First-principles data

[r2SCAN+rVV10] one Li atom on defect-free freestanding single-layer 1T-TiS2, activated state for permeation through the membrane: out-of-plane distance from the center plane of the sheet = 0.00 Å, net Bader charge of Li = 0.85 e, μ_Li (Hirshfeld) = 0.00 μB, total spin moment of the cell = 1 μB, minimum Li–S separation = 2.29 Å, minimum Li–Ti separation = 2.38 Å
[r2SCAN+rVV10] one Ca atom on free-standing graphene with a four-atom hole (one C and its three neighbours) whose 6 rim atoms each carry one H, where it lands (remark: this method missed its lab check): out-of-plane distance from the center plane of the sheet = 0.79 Å
[r2SCAN+rVV10] single Ni atom on freestanding pristine monolayer 1H-WS2, activated state for permeation through the membrane: out-of-plane distance from the center plane of the sheet = 0.00 Å, net Bader charge of Ni = 0.12 e, μ_Ni (Hirshfeld) = 0.00 μB, total spin moment of the cell = 0 μB, minimum Ni–W separation = 2.19 Å, minimum Ni–S separation = 2.41 Å
[r2SCAN+rVV10] lone Sr atom on a substrate-free pristine GaS single layer, activated state for permeation through the membrane: out-of-plane distance from the center plane of the sheet = 0.00 Å, net Bader charge of Sr = 1.30 e, μ_Sr (Hirshfeld) = 0.00 μB, total spin moment of the cell = 0 μB, minimum Sr–Ga separation = 2.80 Å, minimum Sr–S separation = 2.83 Å